According to HSE06 hybrid DFT, Cs$_{6}$GaSb$_{3}$ (P2$_{1}$/m) has a theoretical band gap of 1.05 eV.